crystal	space group	system	theory	volume [Å³ per atom]
Sn5S7	P-3m1	+1.6% biaxial strain in the (0001) plane	r2SCAN+rVV10	24